Task: estimate the r2SCAN meta-GGA result for GaCoMg (space group P4122).
Answer: K_0 102 GPa

Task: estimate the r2SCAN meta-GGA result for zinc-blende GeSi (space group F-43m).
Answer: K_0 84 GPa

Q: What does DFT (PBEsol) give for Ta3Ti2B6 (space group Cmmm)?
A: The K_0 is 279 GPa.

Task: estimate the r2SCAN meta-GGA result for CdMg5O6 (space group C2/m).
Answer: K_0 161 GPa

Task: estimate the r2SCAN meta-GGA result for YSrBaSbO6 (space group F-43m).
Answer: K_0 142 GPa

Q: What does r2SCAN+U give for Co2TeO3F2 (space group Pnma)?
A: The K_0 is 81 GPa.

Q: What does r2SCAN meta-GGA give for ilmenite potassium metaantimonate?
A: The K_0 is 77 GPa.

Task: estimate the r2SCAN meta-GGA result for Co3Fe13 (space group P4/mmm).
Answer: K_0 192 GPa

Q: What does r2SCAN+U give for Al4Mn3YO12 (space group Im-3)?
A: The K_0 is 229 GPa.

Task: estimate the r2SCAN meta-GGA result for CaCuP (space group P63/mmc).
Answer: K_0 81 GPa

Q: What does r2SCAN meta-GGA give for AlNiY3S7 (space group P63)?
A: The K_0 is 68 GPa.

Task: estimate the r2SCAN meta-GGA result for Ag3La5 (space group P4/mmm).
Answer: K_0 38 GPa